Simulation summary

According to r²SCAN+rVV10, the reaction Mo(MeCp)(CO)2(NO) → Mo(MeCp)(CO)(NO)* + CO* (Mo(MeCp)(CO)2(NO) = dicarbonyl(methylcyclopentadienyl)(nitrosyl)molybdenum) on bare Ru(0001) (1.01 nm² cell) (remark: this method missed its lab check on barriers; a structure isn't fully relaxed) has an activation barrier from the adsorbed state of 0.50 eV and a TS energy relative to separated reactants of -4.50 eV. According to HSE06//r²SCAN+rVV10, Cl/Ge(100), coverage 6.3 Cl nm⁻², adsorbed on the clean p(2×2) buckled-dimer reconstruction (1.28 nm² slab cell) (remark: r2SCAN+rVV10 missed its lab check on level shifts) has an energy of the slab's highest occupied electronic state, with the vacuum level at zero of -6.66 eV and a conduction band minimum of the slab relative to vacuum of -4.92 eV. At the PBEsol ΔSCF on r²SCAN+rVV10 geometries level, a surface Mo atom (bonded to 10 Mo, and to C and O of the adsorbate; 0.1 Å above the adsorbate-free surface's top heavy atom; one of 3 alike) beside the adsorbed product of the step Co(C5H5)(CO)* → Co(C5H5)* + CO* (earlier: CoCp(CO)2 dissociates at its bond to CO) on bare Mo(110) (coverage 0.89 per nm²) (remark: its lab check passed, but had no case like this; the product may have lower forms) shows a Mo 3d5/2 core-level binding energy relative to E_F (calibrated against one experimental peak) of 227.80 eV and an E_B(Mo 3d5/2) − E_B(substrate Mo 3d5/2) of -0.09 eV. At the PBEsol on HSE06 geometries level, B on Si's site next to Ge on Si's site in alpha-quartz SiO2 (P3221) (charge 0, spin 1/2, about C1 symmetry, nucleus: B with 3 O at 1.37 Å, part of the defect, 2.31 Å from the atom with the most spin) shows an isotropic ¹¹B hyperfine coupling constant of -1.80 MHz, an axial part b of the boron-11 hyperfine tensor (where A∥ = a + 2b) of 1.07 MHz, an e²qQ/h for ¹¹B of 3.04 MHz and a Voronoi atomic spin population ρ of -0.004 electrons. According to r²SCAN ΔSCF on r²SCAN+rVV10 geometries, a surface Al atom (bonded to 3 O, and to Cl of the adsorbate; 0.4 Å above the adsorbate-free surface's top heavy atom) beside reacted Si2Cl6 (split into Cl5Si2 (on Al and O) and Cl (on Al)) on pristine (0001) facet of α-phase Al2O3 (areal coverage of 0.73 per square nanometer) (remark: its lab check passed, but had no case like this; other products may be lower) has an E_B(Al 2p3/2) − E_B(substrate Al 2p3/2) of 0.63 eV, an initial-state term of ΔE_B(Al 2p3/2) relative to the substrate line of 0.41 eV and a final-state contribution to the Al 2p3/2 core-level shift relative to the substrate peak of 0.22 eV. At the optB88-vdW//rev-vdW-DF2 level, HCO* → CO* + H* on the Ni/Si-terminated NiSi(010) surface (lattice parameters b < a < c) (remark: the same calculation in rev-vdW-DF2 missed its lab check) shows an activation barrier relative to the adsorbed reactant of 1.24 eV. At the r²SCAN+rVV10 level, one HF molecule in phosphosilicate glass with one P to eight Si (modelled as Si32P4O74) (at one cell's bottleneck, in a ring of 6 Si, 2 P and 8 O atoms, centred 2.18 Å from the nearest atom of the undisturbed glass, closest contact H to O 1.66 Å) (remark: the glass is a bond-switching model) shows a jump length across the barrier of 4.1 Å, a largest shift in position of a glass atom from before to after the hop of 0.2 Å, a single-hop migration barrier from the shallower site (coarser settings) of 0.28 eV and an energy barrier for that single jump from its lower-energy side at coarser settings of 0.45 eV. At the optB88-vdW//rev-vdW-DF2 level, the bond scission of adsorbed CH3CHO that gives CH3CO* and H* on rhodium (111) (remark: the same calculation in rev-vdW-DF2 missed its lab check; the saddle is mainly another motion than the bond's breaking) shows an activation barrier relative to the adsorbed reactant of 0.25 eV and an E_TS − E(gas-phase reactant) of -0.75 eV. At the PBEsol ΔSCF on r²SCAN+rVV10 geometries level, a C atom (in C5H13AlO; bonded to 3 H and Al; one of 2 alike) of reacted AlMe2(OiPr) (inserted into a surface Ge-Si bond) on (2×1)-reconstructed Si0.5Ge0.5(100) with each dimer atom capped by a single H (areal coverage of 0.82 per square nanometer) (remark: its lab check passed, but had no case like this; one random arrangement of the alloy; other products may be lower) shows a BE(C 1s) relative to E_vac of the surface prior to adsorption (single-line experimental calibration) of 288.03 eV. According to ωB97X-D3(BJ), gaseous Ir(MeCp)(C2H4) (name: (ethylene)(methylcyclopentadienyl)iridium) has a vibrational zero-point energy of 4.524 eV. At the r²SCAN+rVV10 level, thiophene adsorbed on Co(0001), with a full layer of H in fcc hollows (molecular adsorption, coverage 1.19 nm⁻²) (remark: at best metastable, as a reacted form is lower in r2SCAN+rVV10) shows a shortest non-bonded adsorbate S to surface Co distance of 3.82 Å. At the PBE0-D3(BJ)//ωB97X-D3(BJ) level, electron-impact ion-pair formation from gas-phase PdO2 giving PdO⁺ and O⁻ (remark: not checked against measurements; a ground state's spin is unsure) shows a thermochemical threshold E_th(0 K) of 10.10 eV. At the r²SCAN on r²SCAN+rVV10 geometries level, a Mo atom (in MoO2; bonded to 2 O, and to 4 Pt of the surface) of the adsorbed product of the step MoO2Cl* → MoO2* + Cl* (earlier: MoO2Cl2 dissociates at its bond to Cl) on adsorbate-free Pt(111) (areal coverage of 0.94 per square nanometer) (remark: the program warned about the relaxation's electronic state; the product may have lower forms) shows a Bader atomic charge q(Mo) in the electronic ground state of 2.11 e, a final-state partial charge on Mo from Bader analysis, including the charge of the core hole of 1.66 e and a number of electrons gained by the adsorbate on core-hole formation from Bader analysis, which overestimates the charge transfer of 1.19. According to PBEsol ΔSCF on r²SCAN+rVV10 geometries, a C atom (bonded to H and 2 C; one of 5 alike) of intact adsorbed aniline on surface-hydroxylated m-ZrO2(-111) (4.5 OH_br/nm²) (areal coverage of 0.75 per square nanometer) (remark: not checked against measurements; a bond of the surface opens) has a core-level C 1s binding-energy shift (relative to C bonded to H and 2 C in gaseous aniline, 1.39 and 1.40 Å from its heavy neighbours) of -0.60 eV. At the LAK on r²SCAN geometries level, a Zn atom (bonded to 5 O at 1.98 to 2.20 Å) in non-crystalline In-Zn oxide of metal composition In:Zn = 1:2 (sample 2, generated by quenching, no defect introduced) (remark: such values missed their lab check; a learned potential made the glass; the sign means little, as η is near 1) shows a ⁶⁷Zn quadrupole coupling constant (C_Q) of 14.0 MHz. At the DFT-HSE06 level, interstitial H near the interface of amorphous Al2O3 on amorphous InGaZnO4 (0.1 Å into the amorphous Al2O3 from interface 2, bonded to 1 O at charge +1, bonded to 1 Ga at charge -1, Fermi level at the VBM of amorphous InGaZnO4, against H2 molecules) (remark: one site in one model; the H stays a proton, with its electrons on the stack's own atoms; not checked against measurements) shows an E^f (q = 0) of 1.78 eV. At the a collision-limit estimate on ωB97M-V//PBE0-D3(BJ) level, the gas-phase reaction YCl2(OH) → YCl2 + OH (remark: not checked against measurements) shows an upper limit of log10 k∞ (k∞ in s⁻¹) at 200 °C of -42.7, an upper limit of log10 k∞ (k∞ in s⁻¹) at 300 °C of -32.2 and an upper limit of log10 k∞ (k∞ in s⁻¹) at 400 °C of -24.9. At the rev-vdW-DF2//r²SCAN+rVV10 level, the reaction O(surface) + F2(g) → 2 F(surface) + 1/2 O2(g) on pristine rutile TiO2(110) after substitution of 2 F for each of 2.6 O/nm² (1.15 nm² slab cell) (remark: not checked against measurements; sensitive to the slab's thickness) shows an average reaction energy from zero to this coverage of -4.61 eV. At the LAK on r²SCAN geometries level, an O atom (bonded to 1 In and 2 Ga; 3.44 Å from the defect) at interstitial H (charge -1; as a hydroxyl; nearest metals Ga at 2.5 Å, Ga at 2.6 Å, Zn at 2.6 Å, In at 2.7 Å and Ga at 2.8 Å) in InGaZnO4 (amorphous, quench rate = 270 K/ps) (remark: such values missed their lab check; a learned potential made the glass; it may ionize in a larger cell; metals trap two of the electrons, and in HSE06 such forms are almost never as stable as charge +1; includes a lasting rearrangement of the glass) shows a nuclear quadrupole coupling constant C_Q of ¹⁷O of 4.16 MHz. At the r²SCAN + transition-state theory with a kT/h prefactor level, a Si dangling bond (backed by three Si, a centre of the Pb family) near the interface of Si2N2O/Si(001) interface (0.8 Å into the Si from interface 1, total charge 0, reaction: Si-H + H2O → Si-OH + H2) (remark: one path at one site in one model; the bonds that change differ from those named; not checked against measurements) shows a log10(k_forward [s⁻¹]), ZPE included, at 125 °C of -12.4, a log10(k_forward [s⁻¹]), ZPE included, at 400 °C of -1.8, a log10 k_−1 (k_−1 in s⁻¹, reverse step, ZPE-corrected) at 125 °C of -17.1 and a log10 k_−1 (k_−1 in s⁻¹, reverse step, ZPE-corrected) at 400 °C of -4.6. According to DFT-r2SCAN, an O atom (bonded to 1 In, 1 Ga and 2 Zn; 2.90 Å from the defect) at an O vacancy (charge 0; the missing O was bonded to 1 In, 1 Ga and 1 Zn; nearest metals Zn at 1.5 Å, Ga at 1.6 Å, In at 2.5 Å, Ga at 3.1 Å and Ga at 3.1 Å) in amorphous In-Ga-Zn oxide (In:Ga:Zn = 1:3:2) (remark: such values missed their lab check; a learned potential made the glass) has a nuclear quadrupole coupling constant C_Q of ¹⁷O of -2.52 MHz and a quadrupolar asymmetry parameter η_Q of 0.50. At the ωB97M-V/C-PCM//B3LYP-D4 level, Si–Si scission by aqueous NH4⁺/HF2⁻ in Si(OH)3-SiH3 (Si cluster model) (extra explicit H2O: 3, etchant: 1 mol/L, preassociated, mechanism: associative) (remark: this method missed its lab check) shows a reactant-complex free energy at 25 °C, referenced to the free reactants of 11.0 kJ mol⁻¹, a ΔG‡(TS1) vs. separated reactants (Si–F formation, 25 °C) of 47.9 kJ mol⁻¹, a relative Gibbs energy of intermediate 1 (adduct, 25 °C, separated reactants = 0) of 26.1 kJ mol⁻¹, a G_rel of the second TS (Si–Si bond rupture, 25 °C, zero at the isolated reactants) of 60.5 kJ mol⁻¹, a relative free energy of the bond-cleaved second intermediate bearing a new group on its center (25 °C, sum of isolated reactants set to zero) of 47.3 kJ mol⁻¹ and a Gibbs energy at 25 °C of the third activated complex (formation of the Si–F bond and transfer of hydrogen) taking the separated reactants as zero of 83.0 kJ mol⁻¹. According to binary-encounter-Bethe (BEB) theory on Hartree-Fock orbitals with an ωB97M-V threshold, gaseous V(NEtMe) (name: (ethylmethylamido)vanadium) (remark: not checked against measurements; Hartree-Fock's electronic state may differ from DFT's) has an electron collisional ionisation rate coefficient in a Maxwellian plasma with kT_e = 2 eV of 1.8e-15 m³/s, an electron collisional ionisation rate coefficient in a Maxwellian plasma with kT_e = 3 eV of 7.7e-15 m³/s, an electron collisional ionisation rate coefficient in a Maxwellian plasma with kT_e = 5 eV of 3.1e-14 m³/s and an electron collisional ionisation rate coefficient in a Maxwellian plasma with kT_e = 10 eV of 1.2e-13 m³/s. According to DFT-HSE06, tetragonal (P42/nmc) ZrO2 with Nd on 6.25% of the cation sites and compensating vacancies on 1.56% of the O sites (stress-free, one quasi-random Zr30Nd2O63 cell) (remark: not checked against measurements) has a shortest lattice parameter of the pseudocubic cell of 5.108 Å, an intermediate-length cell edge in the pseudocubic setting of 5.117 Å and a longest pseudocubic lattice constant of 5.203 Å.